We ran DD-r2SCAN on a vacancy–H defect pair (V(Si)–H(i)) in α-quartz silica in P3_221, no. 154 (total magnetization (μB): 0 for q = -1, 1 for q = -2) (remark: a lower electronic state was found; one charge is never the lowest (negative U); such values missed their lab check) and found that its Franck–Condon relaxation energy in charge state -1 after a vertical transition from charge state -2 is 3.94 eV and its Franck–Condon relaxation energy in charge state -2 after a vertical transition from charge state -1 is 5.45 eV.

When Al on Ga's site next to Be on Ga's site in wurtzite GaN in P63mc (net spin 1 μB at charge 0 and 0 μB at charge -1) is calculated with HISS (remark: from an extrapolated curve; such values missed their lab check), the Franck–Condon relaxation energy in charge state 0 after a vertical transition from charge state -1 is 1.28 eV and the mean number of phonons emitted (Huang–Rhys factor) on relaxing in charge state 0 from the charge -1 geometry is 31.